First-principles data

5-layer stack of BN in Ab Ca Ac Ca Ac stacking, stacking written from the bottom layer up, anion sites capitalized
functional: HSE06 on r²SCAN+rVV10 geometries
remark: not checked against measurements
conduction band minimum relative to the vacuum above (at M): -1.023 eV
share of the conduction band minimum on layer 1 from the bottom: 6 %
share of the conduction band minimum on layer 2 from the bottom: 22 %
share of the conduction band minimum on layer 3 from the bottom: 37 %
share of the conduction band minimum on layer 4 from the bottom: 28 %
share of the conduction band minimum on layer 5 from the bottom: 8 %